DFT results

crystal & space group & functional & result \\
\hline
Zr4N5 & I4/m & r2SCAN & mean Bader charge on zirconium atoms 2.24 e; mean Bader charge on nitrogen atoms -1.79 e \\
Sr3Hf2ZrAs6 & C2/m & r2SCAN & mean Bader charge on strontium atoms 1.39 e; mean Bader charge on hafnium atoms 1.89 e; mean Bader charge on zirconium atoms 1.85 e; mean Bader charge on arsenic atoms -1.64 e \\
Cu2AlBS4 & I-4 & r2SCAN & mean Bader charge on copper atoms 0.52 e; mean Bader charge on aluminum atoms 2.33 e; mean Bader charge on boron atoms 1.60 e; mean Bader charge on sulfur atoms -1.25 e \\
LiSbS$_{2}$ & R-3 & r2SCAN & mean Bader charge on lithium atoms 0.91 e; mean Bader charge on antimony atoms 1.20 e; mean Bader charge on sulfur atoms -1.06 e \\
Tl$_{5}$Mg$_{4}$Rb & P4/mmm & r2SCAN & mean Bader charge on rubidium atoms 0.68 e; mean Bader charge on magnesium atoms 1.38 e; mean Bader charge on thallium atoms -1.24 e \\
AlZnZr$_{2}$ & I4/mmm & r2SCAN & mean Bader charge on zirconium atoms 0.89 e; mean Bader charge on zinc atoms -0.97 e; mean Bader charge on aluminum atoms -0.81 e \\
C$_{13}$H$_{13}$F$_{2}$NO$_{5}$ & P-1 & r²SCAN+rVV10 & mean Bader charge on carbon atoms 0.35 e; mean Bader charge on hydrogen atoms 0.08 e; mean Bader charge on oxygen atoms -0.90 e; mean Bader charge on nitrogen atoms 0.32 e; mean Bader charge on fluorine atoms -0.68 e \\
AlKAs$_{2}$O$_{7}$ & P-1 & r2SCAN & mean Bader charge on potassium atoms 0.89 e; mean Bader charge on aluminum atoms 2.62 e; mean Bader charge on arsenic atoms 2.85 e; mean Bader charge on oxygen atoms -1.32 e \\
AlAuY$_{2}$ & P4/mmm & r2SCAN & mean Bader charge on yttrium atoms 1.58 e; mean Bader charge on gold atoms -1.85 e; mean Bader charge on aluminum atoms -1.32 e \\
BaAg$_{3}$Na$_{4}$F$_{12}$ & Im-3 & r2SCAN & mean Bader charge on sodium atoms 0.89 e; mean Bader charge on silver atoms 1.21 e; mean Bader charge on barium atoms 1.74 e; mean Bader charge on fluorine atoms -0.75 e \\
CsCmTe4 & P4/nbm & r²SCAN+rVV10 & mean Bader charge on cesium atoms 0.77 e; ⟨q$_{Bader}$⟩(Cm) 1.61 e; mean Bader charge on tellurium atoms -0.59 e \\
VCoO$_{3}$ & P-1 & r²SCAN+U & mean Bader charge on cobalt atoms 1.44 e; mean Bader charge on vanadium atoms 2.18 e; mean Bader charge on oxygen atoms -1.21 e \\
SrB6 & Pm-3m & r2SCAN & mean Bader charge on strontium atoms 1.55 e; mean Bader charge on boron atoms -0.26 e \\
AlZn$_{2}$IrLa & Imm2 & r2SCAN & mean Bader charge on lanthanum atoms 1.56 e; mean Bader charge on iridium atoms -2.22 e; mean Bader charge on zinc atoms -0.33 e; mean Bader charge on aluminum atoms 1.32 e \\
AcLaK$_{2}$S$_{4}$ & P2/m & r²SCAN+rVV10 & mean Bader charge on potassium atoms 0.81 e; mean Bader charge on lanthanum atoms 1.93 e; mean Bader charge on actinium atoms 2.05 e; mean Bader charge on sulfur atoms -1.40 e \\
KNa2CrF6 & P21/c & r²SCAN+U & mean Bader charge on potassium atoms 0.90 e; mean Bader charge on sodium atoms 0.91 e; mean Bader charge on chromium atoms 2.05 e; mean Bader charge on fluorine atoms -0.79 e \\